Computed values

We ran r2SCAN+rVV10//rev-vdW-DF2 on the reaction MoOCl₄* + SiCl₃* → MoOCl₃* + SiCl₄* on the Si-terminated tetragonal MoSi₂(112) surface (remark: the same calculation in rev-vdW-DF2 missed its lab check; the surface itself rearranges; a lower path, on which other bonds change too, may exist; a much lower path may exist; further bonds break past the saddle) and found that its E_act vs. separately adsorbed reactants is 2.35 eV.

We ran r2SCAN on HSE06 geometries on interstitial Fe in alpha-Al2O3 (R-3c) (charge +3, spin 1/2, about Ci symmetry) and found that its total spin population on the Al atoms is 0.00 electrons, its total spin population on the Fe atoms is 0.93 electrons and its total spin population on the O atoms is 0.06 electrons.

When H₂ on the (110) surface of molybdenum precovered with 3.6 bromine atoms per nm² (surface cell area 1.12 nm²) is calculated with rev-vdW-DF2, the minimum adsorbate–surface H–Mo distance is 1.90 Å and the d(H–H) in the adsorbate is 0.87 Å.

We ran HSE06 on r2SCAN geometries on a Zn atom (bonded to 4 O; 3.90 Å from the defect) at an O vacancy holding one H (charge +1; as H on metal; the missing O was bonded to 1 In, 2 Ga and 1 Zn; nearest metals Ga at 1.8 Å, Ga at 2.1 Å, In at 2.2 Å, Zn at 2.4 Å and Zn at 3.6 Å) in amorphous In-Ga-Zn oxide (In:Ga:Zn = 1:2:1) (remark: such values missed their lab check; a learned potential made the glass) and found that its ⁶⁷Zn quadrupole coupling C_Q (eQV_zz/h) is -23.0 MHz.

We ran r2SCAN+rVV10 on the reaction SiH3(g) + Cl* → SiH3Cl(g) (abstraction by a radical) at a surface Si atom that is rebonded to a step on Cl-passivated Si(001)-(2×1) with rebonded SB step edges (4.73 nm² surface cell) (remark: not checked against measurements) and found that its overall reaction energy, from separated reactants to separated products is -0.49 eV, its reaction energy from separated reactants to adsorbed products, before desorption is -0.86 eV and its desorption energy of the volatile product is 0.37 eV.

When the band of the bend of CH bonded to two C and Ru (mixed with the bend of NH bonded to C and Ru; C-C stretch of CH bonded to two C and Ru; the 4th highest in wavenumber of 7 such; 3 modes per cell) at the reacting site after the step aniline → NHPh* + H* (aniline dissociates at a bond to H) on bare Ru(0001) (1.0 nm² cell) is calculated with r2SCAN+rVV10 (remark: not checked against measurements; the product may have lower forms), the out-of-plane IR intensity per cell is 1.6 km/mol.

When a surface Co atom (bonded to 7 Si, and to S of the adsorbate; 0.6 Å below the adsorbate-free surface's top heavy atom) beside intact adsorbed SO2 on clean CoSi₂(111) surface with Si–Co–Si trilayer termination (adsorbed at an areal density of 0.91/nm²) is calculated with PBEsol ΔSCF on r2SCAN+rVV10 geometries (remark: its lab check passed, but had no case like this; its calibration, in a metal, may not carry over), the Co 2p3/2 core-electron binding energy (CEBE) from E_F on a scale anchored to one measured line is 778.74 eV.

We ran hybrid DFT (HSE06) on the B–Cu complex (B_{Si}–Cuᵢ) in alpha-quartz silica (charge -1, spin 1/2, about C2 symmetry, nucleus: O with 2 Si at 1.61 to 1.62 Å, 4.61 Å from the atom with the most spin, mean of 2 alike) (remark: this charge is never the stable one) and found that its isotropic hyperfine interaction with the oxygen-17 nucleus is -4.48 MHz, its anisotropic part b of the ¹⁷O hyperfine interaction (A∥ = a_iso + 2b) is -1.17 MHz, its ¹⁷O C_Q is -4.86 MHz, its EFG asymmetry parameter η is 0.33, its spin density integrated over the atom's Voronoi cell is 0.007 electrons and its atomic p spin population ρ_p (PAW sphere) is 0.004 electrons.

We ran HSE06 on r2SCAN geometries on an In atom (neighbours O at 2.14, 2.15, 2.15, 2.19, 2.25 and 2.27 Å; nearest metal Zn at 2.97 Å; 2.95 Å from the defect) at interstitial H (charge 0; as H on metal; nearest metals Zn at 1.7 Å, Ga at 2.5 Å, In at 2.8 Å, Ga at 2.9 Å and In at 2.9 Å) in a-In–Ga–Zn–O with cation ratio In:Ga:Zn = 3:2:1 (remark: a learned potential made the glass; this form is never the stable one in HSE06) and found that its site-projected s spin magnetisation (PAW sphere) is -0.002 electrons, its p-electron spin moment of the atom within its PAW sphere is -0.002 electrons and its d spin density integrated over the atom's PAW sphere is -0.001 electrons.

When a free pair of neutral yttrium atoms (energies in the center-of-mass system, classical scattering by the repulsive branch of the lowest state identified) is calculated with scalar-relativistic LDA (remark: not checked against measurements), the momentum-transport cross section for collisions at 100 eV is 4.96 Å², the momentum-transport cross section for collisions at 300 eV is 3.10 Å², the momentum-transport cross section for collisions at 1000 eV is 1.63 Å² and the momentum-transport cross section for collisions at 3000 eV is 0.847 Å².

We ran DFT (r2SCAN) on substitutional N at the O site in a-InGaZnO with In:Ga:Zn = 4:1:1 (E_F at CBM, vs. ½N₂ and ½O₂, original O-site coordination: 1 Ga (1.98 Å) + 3 In (2.11, 2.23, 2.43 Å)) (remark: a learned potential made the glass; not checked against measurements, and a related check on crystals missed; a single hole may be bound too weakly; one site in one model) and found that its E^f (q = 0) is 5.00 eV.

When an In atom (bonded to 5 O; to 6 O without the defect; 2.49 Å from the defect) at an O vacancy holding one H (charge -1; as H on metal; the missing O was bonded to 2 In and 2 Ga; nearest metals Ga at 1.8 Å, Ga at 2.3 Å, In at 2.5 Å, Zn at 3.4 Å and In at 3.5 Å) in amorphous InGaZnO₄ cooled from the melt at 270 K/ps is calculated with HSE06 on r2SCAN geometries (remark: such values missed their lab check, which had only other elements; a learned potential made the glass; the structure isn't a minimum in HSE06; it may ionize in a larger cell; metals trap two of the electrons, and in HSE06 such forms are almost never as stable as charge +1; includes a lasting rearrangement of the glass; the sign means little, as η is near 1), the ¹¹⁵In nuclear quadrupole coupling constant (C_Q) is 187 MHz.

We ran HISS + one-dimensional multiphonon theory with HSE06 coupling on F substituting for O (F_{O}) in o-hafnium oxide (Pca2₁) (3-fold Hf-coordinated O site, mean distance 2.10 Å, total magnetic moment 0 μB for q = +1 and 1 μB for q = 0) (remark: one charge is never the lowest (negative U); from an extrapolated curve; near or past the s-wave limit, so it only shows fast capture; such values missed their lab check badly, and real capture can be far faster) and found that its electron capture cross-section σ_n at 300 K via direct multiphonon emission, defect charge q = +1 before capture is 4.3e-14 cm².

When tantalum-doped β-Ga₂O₃ (C2/m) at a doping level of 6.3×10²⁰ cm⁻³ (1.67% of the gallium sites) (charge-neutral periodic doping, site bonded to 6 oxygen atoms, cell fixed to the undoped r2SCAN lattice, no spin-orbit interaction) is calculated with TASK on r2SCAN geometries (remark: not checked against measurements), the theoretical mean energy of the majority-spin Ta d level in the gap (above the valence band edge) is 3.60 eV, the theoretical bottom of the majority-spin Ta d level in the gap (above the valence band edge) is 3.59 eV, the theoretical top of the majority-spin Ta d level in the gap (above the valence band edge) is 3.60 eV, the filling of the majority-spin Ta d level in the gap is 100 % and the share on Ta of the majority-spin Ta d level in the gap is 78 %.

When the gas-phase reaction TiCp2Et2 → TiCp2Et + Et is calculated with ωB97M-V//PBE0-D3(BJ) (remark: unsure, as CCSD(T) disagrees), the ΔH_diss(298 K) of the bond is 148.5 kJ/mol, the Δ_rG (298 K, 1 bar) is 83 kJ/mol, the Δ_rG (500 K, 1 bar) is 39 kJ/mol and the Δ_rG (700 K, 1 bar) is -3 kJ/mol.

We ran rev-vdW-DF2 on substitutional Ni (Ru site, 2.2 Å deep) in Ru/Si-terminated RuSi(110) (CsCl prototype) (remark: this method missed its lab check on pure metals) and found that its formation energy of substitutional Ni with respect to elemental solid Ru and ferromagnetic bulk Ni is 0.61 eV and its impurity segregation energy, E(this site) − E(same site type 4.2 Å deep) is -0.39 eV.